Computed values

## cubic Mg2Cu [Fm-3m, no. 225]
WC results
computed energy gap: 0.00 eV
observed: Mg2Cu (Fddd): band gap = 0 eV (metallic, no gap)

## monoclinic MgSiAsP [C2, no. 5], C2-type ordering
GW (G0W0@r²SCAN) results
computed energy gap: 1.92 eV